DFT results

formula  symmetry  functional  result
CsRb3Gd4O8  R-3m, #166  r2SCAN  elastic stiffness c33 143.0 GPa; elastic stiffness c44 28.89 GPa; largest atomic spin magnetic moment 6.928 μB; Poisson's ratio (Voigt–Reuss–Hill average) 0.266; longitudinal sound speed in the polycrystalline material 4.683 km/s; shear sound speed (polycrystalline) 2.643 km/s
CaCu  Pm-3m  r2SCAN  density of states N(E) averaged over approximately EF ± 0.2 eV 0.720 states/eV per atom; Fermi-surface average of vF 6.386 10⁵ m/s; arithmetic mean of the Voigt and Reuss shear moduli 20.26 GPa; E_Hill 52.29 GPa; elastic stiffness c11 66.34 GPa; elastic stiffness c12 29.26 GPa